## an interstitial O2 molecule in amorphous In-Ga-Zn oxide (In:Ga:Zn = 3:1:1), at a site beside a void where it rests at charge 0 as a triplet O2 molecule, with O bonded to no metal, and O bonded to no metal, Fermi level at the conduction band minimum, against O2 gas
HISS results
remark: a learned potential made the glass; not checked against measurements, and a related check on crystals missed; without dispersion; one site in one model
energy of formation for charge state 0: 0.32 eV
energy of formation for charge state -1: -0.59 eV
energy of formation for charge state -2: -0.88 eV

## SiHCl on Si-terminated Mo5Si3(110)
RPBE//rev-vdW-DF2 results
remark: the same calculation in rev-vdW-DF2 missed its lab check
formation energy relative to SiH4(g), HCl(g) and H2(g): -1.17 eV

## oxygen interstitial defect in a-Ga-Zn-O, Ga/Zn = 2/1, Fermi energy at the conduction band edge, ½O2 reference, site relaxing to an O–O peroxide dimer in the 0 charge state, with Ga at 1.89 Å and Zn at 2.22 Å on one end, Ga at 1.86 Å and Zn at 2.05 Å on the other
r²SCAN results
remark: a learned potential made the glass; not checked against measurements, and a related check on crystals missed; a single hole may be bound too weakly; one site in one model
energy of formation for charge state -1: -0.43 eV

## SiBr on Si-terminated TaSi2(10-12)
optB88-vdW//rev-vdW-DF2 results
remark: the same calculation in rev-vdW-DF2 missed its lab check
formation energy relative to SiH4(g), HBr(g) and H2(g): -1.53 eV

## iridium adatom on Ir(111) with preadsorbed oxygen at an areal density of 5.8 O atoms/nm², 1.03 nm² surface supercell
r2SCAN+rVV10//rev-vdW-DF2 results
remark: the same calculation in rev-vdW-DF2 missed its lab check on clean surfaces
formation energy relative to the Ir bulk phase: 1.74 eV
shift in adsorption energy vs. the clean surface (positive if weaker): -0.19 eV

## TaC (Fm-3m), neutral Ta vacancy, rich limits set by the pure elements or spontaneous vacancies, ignoring other compounds
r²SCAN results
remark: not checked against measurements
formation energy under Ta-rich conditions: 2.62 eV
formation energy under C-rich conditions: 1.99 eV

## Al(CH3)F on Al/Ir-terminated IrAl(110)
rev-vdW-DF2 results
remark: this method missed its lab check
E_form using solid Al and CH4, HF and H2 gases as references: -2.76 eV

## Ni(CH2CCH2)Cp adsorbed on Ni-terminated δ-Ni2Si(100) (axes b < a < c)
r2SCAN+rVV10//rev-vdW-DF2 results
remark: the same calculation in rev-vdW-DF2 missed its lab check
formation energy w.r.t. Ni(s) + CH4(g) + H2(g): 8.15 eV